First-principles data

BaPd4Bi12 [Im-3] was studied in r2SCAN+rVV10, where its C_abs/V of a small sphere in water (400–700 nm) equals 15 μm²/μm³ and its C_abs/V of a small sphere in water (700–1350 nm) equals 3.9 μm²/μm³.
C₆H₁₈Cl₄P₂W [P2₁/c, No. 14] was studied in r2SCAN+rVV10, where its E_hull equals 5 meV/atom, its cohesive energy equals 3.91 eV per atom, its ρ_calc equals 2.22 g cm⁻³ and its SOC-corrected formation energy equals -0.395 eV per atom.